tetragonal strontium calcium zinc nitride (SrCa2ZnN) (#123), neutral nitrogen self-interstitial (N_i), periodic cell with 30 atoms
functional: HSE06
density of states within about 0.4 eV of the Fermi level: 0.487 states/eV per atom